compound & symmetry & system & theory & remark & largest spin moment on one atom [μB] \\
\hline
CaWO$_{4}$ & #141 & fluorine on the oxygen site, substituted fraction x = 1/24 & r2SCAN+rVV10 & doubtful: differences from other cells or methods may come from unequal k-meshes, smearings or other settings & 0.305 \\
InSn$_{2}$Br$_{5}$ & #69 & zinc on the indium site, substituted fraction x = 1/4 & SOGGA & - & 0.367 \\
SrH$_{2}$S$_{2}$ & #164 & neutral vacant strontium site, 45-atom supercell & r2SCAN+rVV10 & doubtful: the result may have an error that comes from the set-up or the analysis & 0.064 \\
EuCrO$_{4}$(110) surface & #141 & 7.7 Å thin film & HISS & - & 5.967 \\